Compound	Theory	Work of separation [J/m²]	Shortest distance across [Å]	Interface dipole [eV]
vacancy-ordered double perovskite Cs2ZrCl6 (110) with a tetragonal CuGaTe2 (110) overlayer	r2SCAN+rVV10	0.12	3.44	0.05